Computed values

When an O atom (neighbours In at 2.06 Å (which has 5 O), Zn at 2.07 Å (5 O), In at 2.19 Å (6 O), In at 2.55 Å (6 O)) in non-crystalline InGaZnO4 formed by cooling at 3 kelvin per picosecond (quenched, defect-free, sample ID 6, 1 eV broadening applied, energy calibrant: measured ZnO peak) is calculated with LAK with a full core hole on r²SCAN geometries (remark: such values missed their lab check; a learned potential made the glass), the rising-edge energy at 0.25 Mb in the O K-edge absorption spectrum is 531.41 eV, the intensity-weighted mean energy of the O K-edge absorption (528–548 eV) is 538.21 eV, the energy position of peak 1 of 4 in the O K-edge X-ray absorption near-edge structure is 534.2 eV, the O K-edge absorption peak energy (2nd of 4 peaks) is 536.7 eV, the hν at O K-edge XAS peak 3 of 4 is 543.0 eV and the energy position of peak 4 of 4 in the O K-edge X-ray absorption near-edge structure is 544.8 eV.